DFT results

Ca1 P3 (space group P$\bar{1}$); r2SCAN meta-GGA; cell volume per atom: 20 Å³ per atom
B3 Os3 Re4 (space group P6$_3$mc); r2SCAN meta-GGA; cell volume per atom: 12 Å³ per atom